Simulation summary

a-InZnO (In:Zn = 1:3), O atom (bonded to 2 In and 1 Zn; 2.87 Å from the defect) at interstitial H (charge -1; as H on metal; nearest metals Zn at 1.6 Å, Zn at 1.7 Å, Zn at 2.6 Å, Zn at 2.6 Å and Zn at 2.8 Å) by LAK on r2SCAN geometries (remark: such values missed their lab check; a learned potential made the glass; usually not the lowest form at this charge; includes a lasting rearrangement of the glass) -> oxygen-17 quadrupolar coupling C_Q 5.06 MHz
Gd- and Ta-codoped o-HfO2 (Pca2₁), Gd at 12.5% and Ta at 12.5% of the cation sublattice, stress-free, Hf24Gd4Ta4O64 SQS supercell, one configuration by HSE06 on r2SCAN+rVV10 geometries (remark: not checked against measurements; 4f levels left out) -> calculated energy band gap (counting any defect levels) 5.22 eV
monoclinic ZrO2 in P21/c, C on O's site, charge -1, spin 1/2, on the O site with 4 Zr at a mean 2.21 Å, about C1 symmetry, nucleus: Zr with 6 O at 2.07 to 2.32 Å and 1 C at 2.19 Å, 2.19 Å from the atom with the most spin by PBEsol on HSE06 geometries (remark: this charge is never the stable one; the isotropic part lacks core polarization) -> Zr-91 spin-dipolar hyperfine constant A_dip (A∥ = A_iso + 2A_dip) -7.12 MHz
(-111) face of β-ZrF4, reaction ZrBr2* + F* + SiBr4(g) → ZrBr3* + SiFBr3(g) at a top Zr atom (originally bonded to 6 F), 1.80 nm² surface cell by rev-vdW-DF2//r2SCAN+rVV10 (remark: not checked against measurements; a state may be metastable) -> reaction energy of the ligand's uptake 0.01 eV
Ru in P63/mmc, bound vacancy–fluorine pair, fluorine uptake from gaseous F2 at a site bordered by 3 Ru, counting the cost of creating the vacancy by RPBE on rescaled r2SCAN geometries (remark: not checked against measurements) -> E_sol (no ZPE) 2.07 eV, solution energy with zero-point vibrational energy (ZPVE) evaluated at the r2SCAN level 2.09 eV
C-type Y2O3, Zn_Y, 24d site, 6-fold O coordination, mean distance 2.28 Å by r2SCAN with HSE06 band edges + a polaron self-interaction correction (remark: such peaks were too low in GaN; this method missed its lab check on levels) -> emission maximum assuming radiative electron capture by a center of charge 0 3.16 eV
hexagonal HfB2, crystal structure from r2SCAN by HSE06 + Boltzmann transport with a constant mean free path (remark: the same calculation in r2SCAN missed its lab check) -> ordinary low-field Hall coefficient R_H for B ∥ a at 295 K (negative for electrons) -16.0 ×10⁻¹⁰ m³/C, normal Hall coefficient at 295 K in a weak magnetic field parallel to c (negative for n-type conduction) -9.62 ×10⁻¹⁰ m³/C, directional mean of the ordinary Hall coefficient for ω_cτ ≪ 1 at 295 K (R_H < 0 for electrons) -13.9 ×10⁻¹⁰ m³/C
anatase TiO2 with 5 Ge for Ti in 8 formula units, one quasi-random cell, stress-free, space group P2 by DFT-PBEsol (remark: not checked against measurements) -> minimum Γ-point optical phonon wavenumber (24-atom cell, without LO/TO splitting) 80 1/cm, max. optical phonon freq. at Γ (24-atom cell, no NAC) 812 1/cm
baddeleyite-type HfO2, V_O–Al_Hf center, charge 0, spin 1/2, on the O site with 3 Hf at a mean 2.08 Å, about C1 symmetry, nucleus: O with 1 Al at 1.91 Å and 2 Hf at 2.03 to 2.05 Å, 3.69 Å from the atom with the most spin by DD-PBE0 on HSE06 geometries -> ¹⁷O isotropic hyperfine coupling constant -15.4 MHz, ¹⁷O dipolar hyperfine coupling T (A∥ = a_iso + 2T) -2.66 MHz, e²qQ/h for ¹⁷O 0.64 MHz, local spin population from Voronoi analysis 0.041 electrons
surface-fluorinated bixbyite In2O3(111) (F coverage: 3.4 atoms/nm²), reaction In* + 3 F* + 3 HNMe2(g) → In vacancy + In(NMe2)3(g) + 3 HF(g) at a top In atom (originally bonded to 3 O and 3 F), 1.78 nm² surface cell by rev-vdW-DF2//r2SCAN+rVV10 (remark: r2SCAN+rVV10 missed its lab check on which materials etch) -> overall reaction energy, normalised to the number of atoms removed 7.16 eV
gas-phase reaction Sn(CF3)Cl3 → SnCl3 + CF3 by a collision-limit estimate on PBE0-D3(BJ) (remark: not checked against measurements) -> log10 of an upper bound on the high-pressure rate constant in s⁻¹ at 200 °C -4.9, log10 of an upper bound on the high-pressure rate constant in s⁻¹ at 300 °C -0.6, log10 of an upper bound on the high-pressure rate constant in s⁻¹ at 400 °C 2.3
Au in Fm-3m, Ir on Au's site by DFT-PBEsol (remark: this method missed its lab check) -> formation energy change ΔE_form for a -1.5% hydrostatic change in cell volume -53 meV, formation energy change ΔE_form for a +1.5% hydrostatic change in cell volume 51 meV, formation energy shift under -2% in-plane biaxial strain on (111) -46 meV, formation energy shift under +2% in-plane biaxial strain on (111) 51 meV, ΔE^f (σ ∥ [100], ε = -1%) -1 meV, ΔE^f (σ ∥ [100], ε = +1%) 2 meV
Ge-H bond breaking in Ge(OH)3-H (etch species: HF2⁻, solvent: water), 3 extra explicit H2O, [etchant] = 1 M, associative pathway by PBE0-D3(BJ)/SMD//B3LYP-D4 (remark: this method missed its lab check; the change with temperature is unreliable; ωB97M-V's barriers for Ge and SiGe are far above those from measured etch rates) -> per-bond log10 TST rate (rate in s⁻¹) for 1 M etchant at T = 80 °C -4.8
antipolar orthorhombic (Pbca) ZrO2 with Sr on 6.25% of the cation sites and compensating vacancies on 3.12% of the O sites, with the dopants filling adjacent cation planes in turn, normal to the polar phase's b axis, Zr30Sr2O62 supercell, zero stress by r2SCAN+rVV10 -> average Bader charge per Sr atom 1.60 e, average Bader charge per Zr atom 2.68 e, average Bader charge per O atom -1.35 e
amorphous Ta2O5 with 4.7 OH per nm², reaction O-[C3H9Si]* + HfCl4 → O-HfCl3* + [C3H9Si]Cl at a full inhibitor layer of (dimethylamino)trimethylsilane (bound by SiMe3(NMe2) + H* → SiC3H9* + C2H7N; 3.9 per nm²), 1.27 nm² cell by optB88-vdW//r2SCAN+rVV10 (remark: not checked against measurements; a higher saddle may lie on the way; one patch of a glass that a learned potential made; the slab has a lower form) -> TS energy relative to separated reactants 1.91 eV, activation energy E_a referenced to the adsorbed state 2.51 eV
IrH(PF3)4/IrSi(011), Si-terminated, axes b < a < c by optB88-vdW//rev-vdW-DF2 (remark: the same calculation in rev-vdW-DF2 missed its lab check) -> adsorption energy E_ads (negative = bound) -1.18 eV, E_form using solid Ir and HF, PH3 and H2 gases as references -9.32 eV
amorphous Ga2O3 (a-Ga2O3), Ga atom (neighbours O at 1.91, 1.98, 2.01, 2.03 and 2.29 Å; nearest metal Ga at 2.81 Å; 1.71 Å from the defect) with the most spin in its sphere at an O vacancy (charge +1; the missing O was bonded to 3 Ga; nearest metals Ga at 1.7 Å, Ga at 2.0 Å, Ga at 2.8 Å, Ga at 3.1 Å and Ga at 3.4 Å) by DFT-r2SCAN (remark: a learned potential made the glass; it may ionize in a larger cell; this form is never the stable one in HSE06) -> s-orbital spin population in the atom's PAW sphere 0.084 electrons, p-orbital spin population in the atom's PAW sphere 0.050 electrons, d contribution to the atomic spin moment inside the PAW sphere 0.007 electrons
O atom loss from gas-phase SO3⁻ to give SO2⁻ by ωB97M-V//ωB97X-D3(BJ) (remark: not checked against measurements) -> reaction energy for dissociation at 0 K 4.47 eV
TiN(001)/a-Al2O3/TiN(001) MIM structure with 5.2 added oxygen atoms per nm², O atom (bonded to 2 Al at 1.83 to 1.91 Å and 1 Y at 2.26 Å; bonded to the added Y; 4.2 Å into the amorphous Al2O3 from the electrode's outer plane) at Y on Al's site (3.6 Å into the amorphous Al2O3 from the electrode's outer plane) in a stack by LAK ΔSCF on r2SCAN geometries (remark: atoms' shifts narrowly missed their lab check; one small model of the interface; the stack has a lower, rebuilt form; includes a wider rearrangement of the stack; atoms move off their sites; the oxide's binding energies are probably too high) -> O 1s core-electron binding energy (CEBE) from the Fermi level, with one-line calibration to experiment 529.96 eV
oxygen vacancy in a metal-insulator-metal structure with amorphous HfO2 and Pt(111) electrodes, within the amorphous HfO2 layer, d = 3.5 Å from the electrode's outermost plane, interface 1, 3 Hf neighbours, 9.9×10¹³ cm^-2 by LAK (remark: one site in one model; includes another atom's leaving its site; run without spin; not checked against measurements) -> defect formation energy, E_F set by the metal electrode, μ from the total energy of the O2 molecule 1.37 eV, E_scav(O), this site → interstitial in the electrode interior (negative = exothermic) 2.33 eV
gaseous Nb(iPr)Cl4 by PBE0-D3(BJ) -> dipole moment 2.54 D, E_HOMO -8.01 eV, calculated ε_LUMO − ε_HOMO 4.37 eV, zero-point vibrational correction 257.8 kJ mol⁻¹, S°_298 474 J/(mol K), harmonic IR peak position of the most intense band 407 1/cm
NbSn2 in Fddd, r2SCAN-optimized geometry with lattice parameters a < b < c by r2SCAN + Boltzmann transport with a constant mean free path (remark: this method missed its lab check; a component's sign depends on the scattering that is assumed; the bands' parts of the mean Hall coefficient nearly cancel, so unequal scattering could change even its sign) -> ordinary low-field Hall coefficient R_H for B ∥ a at 295 K (negative for electrons) -1.99 ×10⁻¹⁰ m³/C, ordinary Hall coefficient R_0 at 295 K in a weak field parallel to b (negative for electron-like carriers) 3.05 ×10⁻¹⁰ m³/C, normal Hall coefficient at 295 K in a weak magnetic field parallel to c (negative for n-type conduction) -1.83 ×10⁻¹⁰ m³/C, directional mean of the ordinary Hall coefficient for ω_cτ ≪ 1 at 295 K (R_H < 0 for electrons) -0.258 ×10⁻¹⁰ m³/C
gaseous InBr3(NCMe), name: (acetonitrile)tribromoindium by ωB97X-D3(BJ) -> Hirshfeld charge of the indium atom 0.48 e, q_Hirshfeld per Br atom -0.25 e, Hirshfeld charge on the acetonitrile ligand 0.26 e
gaseous MoCpH(CO)3⁻, doublet, rearranged, anion of: tricarbonyl(cyclopentadienyl)hydridomolybdenum by ωB97X-D3(BJ) -> minimum internuclear distance r_min(Mo–C) 1.930 Å
an extra Cu atom in hydrogenated amorphous silicon carbonitride (SiCN:H) with 39% H, charge +1, mean over cells by DFT-r2SCAN (remark: the glass is a bond-switching model) -> Q_Bader(Cu) at the saddle point of the migration path 0.52 e, total magnetization at the diffusion saddle point 0 μ_B, nearest-neighbour distance of Cu at the migration saddle point 1.59 Å, E_strain of the glass (transition state of migration) 1.25 eV
amorphous Al2O3 with 7.2 OH/nm², WF6 adsorbed, 1.11 nm² supercell by transition-state theory on rev-vdW-DF2//r2SCAN+rVV10 (remark: not checked against measurements; includes a surface proton's move; one patch of a glass that a learned potential made; the slab has a lower form) -> Arrhenius E_a for molecular desorption at 250 °C 1.29 eV, log10 of the rate coefficient for molecular desorption in s⁻¹ at 150 °C 3.3, log10 of the rate coefficient for molecular desorption in s⁻¹ at 250 °C 6.2, log10 of the rate coefficient for molecular desorption in s⁻¹ at 350 °C 8.2, log10 of the rate coefficient for molecular desorption in s⁻¹ at 450 °C 9.6
low-density a-SiO2, one NH3 molecule, most stable location in one simulation box, center-to-nearest-atom distance in undisturbed glass: 2.45 Å, shortest contact: N···Si 2.00 Å by r2SCAN+rVV10 (remark: not checked against measurements; the glass is a bond-switching model) -> solution energy E_sol (gas-phase reference, negative = bound) -1.00 eV, zero-point energy correction to the solution energy 0.16 eV
La,Si-codoped t-ZrO2 (P42/nmc) with 12.5% La and 6.25% Si on the cation sublattice and 3.12% of O sites vacant for charge compensation, stress-free, Zr26La4Si2O62 SQS supercell, one configuration by DFT-HSE06 (remark: not checked against measurements; the tetragonal cell is distorted, and is tetragonal only on average) -> calculated energy band gap (counting any defect levels) 5.38 eV
amorphous In-Ga-Zn oxide (In:Ga:Zn = 4:2:3), In atom (neighbours O at 2.11, 2.14, 2.30, 2.35, 2.39 and 2.56 Å; nearest metal Ga at 3.03 Å; 2.07 Å from the defect) at an O vacancy (charge +1; the missing O was bonded to 2 In and 1 Ga; nearest metals Ga at 1.7 Å, In at 2.0 Å, In at 2.1 Å, In at 3.1 Å and Ga at 3.2 Å) by LAK on r2SCAN geometries (remark: a learned potential made the glass; this form is never the stable one in HSE06) -> s-orbital spin population in the atom's PAW sphere 0.033 electrons, p-orbital spin population in the atom's PAW sphere 0.038 electrons, d contribution to the atomic spin moment inside the PAW sphere 0.009 electrons
Si2ON2 in Cmc21, Ag on Si's site, with the pure elements as reservoirs by DFT-HSE06 (remark: not checked against measurements) -> E_form at the VBM (q = -3) 20.29 eV
melt-quenched amorphous InGaZnO4 (quench rate 270 K/ps), Zn atom (bonded to 4 O; 2.86 Å from the defect) at an O vacancy (charge 0; the missing O was bonded to 2 In and 1 Ga; nearest metals Ga at 1.7 Å, In at 2.0 Å, In at 2.5 Å, Zn at 2.9 Å and In at 3.0 Å) by DFT-r2SCAN (remark: such values missed their lab check; a learned potential made the glass) -> C_Q(⁶⁷Zn) 24.1 MHz, asymmetry parameter η of the electric field gradient tensor 0.68
zinc-blende InAs, Sn_As, [defect] = 1×10²⁰ cm⁻³, q = -1, ignoring scattering from mobile carriers by r2SCAN + T-matrix and Boltzmann transport (remark: this method missed its lab check on dopants that give free carriers; the defect's scattering is probably a little low; the host's gap nearly or wholly closes in this functional) -> thermal conductivity (lattice part, 200 K) 25.0 W m⁻¹ K⁻¹, thermal conductivity (lattice part, 400 K) 12.7 W m⁻¹ K⁻¹, thermal conductivity (lattice part, 600 K) 8.26 W m⁻¹ K⁻¹